Simulation summary

r2SCAN gives Pb3Zn2S2Te3 [Imm2] a m_e* of 1.13 mₑ.
PBEsol gives MgCdZnHgTe4 [Pmm2] (+1% uniaxial strain along [010]) a m_e* of 0.07 mₑ.
r2SCAN predicts that BiO2 [C2/c] (+1.5% biaxial strain in the (100) plane) has a m_e* of 0.75 mₑ.
PBEsol gives KPbF3 [Pm-3m, cubic] a m_e* of 0.77 mₑ.
HSE06+D3 gives HfTi2SnS8 [P3m1, trigonal] (at a pressure of 1 GPa) a m_e* of 0.88 mₑ.
HSE06+D3 predicts that In2O2ClBr [Pmm2, orthorhombic] (lattice fixed to that of Tl2O2ClBr) has a m_e* of 0.33 mₑ.
HSE06 gives Sr3V2O8 (strontium orthovanadate) [R-3m, rhombohedral] (biaxially strained by +1.5% in the (0001) plane) a m_e* of 1.86 mₑ.
PBEsol predicts that Na3PO4 [Pnma] has a m_e* of 0.51 mₑ.
MS2 predicts that Hg2SnSiP4 [I-4, tetragonal] has a m_e* of 0.07 mₑ.
SG4 gives NiHgC6N6 [Fm-3m, cubic] a m_e* of 1.48 mₑ.
LDA predicts that Ca2PI [P3m1, trigonal] has a m_e* of 0.70 mₑ.
r2SCAN gives Na2HgGeS4 [I-42m] a m_e* of 0.24 mₑ.
PBEsol gives InGa5AsP5 [P3m1, trigonal] a m_e* of 0.11 mₑ.
HSE06+D3 gives C8H6IN [P-1, triclinic] a m_e* of 2.84 mₑ.
PBEsol gives Cs2H2Te [C2/c, monoclinic] a m_e* of 0.53 mₑ.
PBEsol gives AlGaN2 [P3m1] (+2.4% uniaxial strain along [0001]) a m_e* of 0.22 mₑ.